Simulation summary

Crystal; Space group; Case; Theory; Remark; Substitution energy [eV]
hexagonal Y2CS; P63/mmc; As dopant on a C site, 1 of 8 replaced; DFT (LDA); doubtful: it includes the strain energy of another functional's geometry; -1.77